Calculations on Cl on O's site in a stack of amorphous HfO2 between TiN(001) electrodes (2.4 Å from the electrode's outer plane at interface 1, at a site bonded to 2 Hf + 1 Ti, 8.6×10¹³ per cm²) with r²SCAN (remark: one site in one model; includes a wider rearrangement of the stack; not checked against measurements) yield a formation energy with E_F at the electrode Fermi level, relative to Cl2 and O2 molecules of 4.62 eV.